First-principles data

Formula; Space group; System; Method; Remark; Result
(010)-oriented orthorhombic iron tetraboride surface; -; 10.5 Å thick film; WC; doubtful: it includes the strain energy of another functional's geometry; surface energy σ 3.7 J/m²
(001)-oriented pyrite palladium diselenide surface; -; 9.5 Å thick film; PBEsol; doubtful; electronic density of states near the Fermi level (within about 0.2 eV) 0.442 states/eV per atom
Co3Ni; P4/mmm; -; MEAM (force field); -; bulk elastic modulus 199 GPa
HfZrN2; P4/nmm; neutral Zr-on-Hf antisite, 32-atom cell; PBEsol; -; "mean outward displacement of first-shell atoms from the defect site 0.032 angstrom; largest displacement of a host atom 0.038 angstrom"